Simulation summary

Q: What does r2SCAN give for ScAl₂BP₄ (space group Imm2, no. 44)?
A: The DOS near E_F (about ±0.2 eV) is 0.226 states/eV per atom.

Q: What does HSE06 give for BaCaAsH (space group P6₃mc, no. 186) (lattice fixed to that of BaCaPH)?
A: The computed E_g (direct) is 2.432 eV.